Computed values

Formula & Symmetry & Case & Theory & Remark & Formation enthalpy [eV atom⁻¹] & measured \\
\hline
HfMoCN & P3m1 & - & PW91 & - & -0.8 & - \\
Ni4InBi & P-6m2 & - & r²SCAN & - & 0.1 & - \\
Li2Sn2C3 & R3m & - & GGA-PBE & doubtful: it includes the strain energy of another functional's geometry & 0.9 & - \\
HfSi7C8 & Pm & - & TPSS & doubtful: it includes the strain energy of another functional's geometry & -0.3 & - \\
Co4B3 & C2/c & - & r²SCAN & doubtful: it includes the strain energy of another functional's geometry & -0.2 & - \\
RuNi3Si2 & P-3m1 & - & GGA-PBE & - & -0.5 & - \\
MgCu2-type ScFe2 & - & - & RPBE & doubtful: it includes the strain energy of another functional's geometry & -0.2 & - \\
GaB5N4P2 & P3m1 & - & LDA & - & -0.3 & - \\
CdGa2S2Se2 & C2 & - & SevenNet-l3i5 (machine-learned potential) & - & -0.7 & - \\
AuAl2 & P-3m1 & - & PET-OMat-S (machine-learned potential) & - & -0.2 & AuAl2 (Fm-3m): formation enthalpy = -30.2 kcal/mol (298 K) \\
GaTe & - & sheet & GGA-PBE & - & -0.4 & - \\
Ti2PbCN2 & P3m1 & - & PET-OMat-S (machine-learned potential) & - & -0.5 & - \\
WHf2TiS5Se3 & Pm & - & r2SCAN+D3(BJ) & - & -1.2 & - \\
MnPtNi2 & Cmmm & - & PET-OMat-S (machine-learned potential) & not the ground state & -0.2 & - \\
Hg4S3Se & P3m1 & - & SevenNet-l3i5 (machine-learned potential) & - & -0.1 & - \\
TaWS4 & P-6m2 & - & GGA-PBE & doubtful: it includes the strain energy of another functional's geometry & -1.0 & - \\
MoCr2Ge6 & C222 & - & SevenNet-l3i5 (machine-learned potential) & - & 0.0 & - \\
Ge9Si7 & Cm & - & GGA-PBEsol & - & 0.0 & - \\
GaAl2B2As5 & Imm2 & - & LDA & - & -0.1 & - \\
WMoSe4 & P-6m2 & - & LDA & - & -0.7 & - \\
Mg2RuMnO6 & P21/c & - & PBE+U & - & -2.2 & - \\
MgZn2O3 & P3m1 & - & GGA-PBEsol & - & -1.9 & - \\
CaRu2ZrO6 & R32 & - & BLYP & doubtful: it includes the strain energy of another functional's geometry & -2.0 & - \\
NaGe3 & Pm-3m & - & GGA-PBE & doubtful: it includes the strain energy of another functional's geometry & 0.1 & - \\